Simulation summary

ZrSi5Ge6 (C2)
functional: DFT-PBEsol
mean Zr-site bond distance (CN = 4): 2.627 Å